TASK predicts that a Si dangling bond (backed by three Si, a centre of the Pb family) near the interface of Si(110)/SiO2/HfO2 system (at a depth of 0.8 Å in Si, measured from interface 1 between its upper (110) face and SiO2) (remark: one site in one model; the same calculation in HSE06 failed its lab check) has an E(0/-1) − EV, with EV of Si of 0.72 eV.

DFT-r2SCAN gives a Si vacancy with added H near the interface of SiO2 on Si(001) (model 3) (in the silicon, 3.4 Å away from interface 1) (remark: one site in one model; one charge is only metastable; includes a wider rearrangement of the stack; the same calculation in HSE06 missed its lab check) an E(-1/-2) − EV, with EV of Si of 1.21 eV.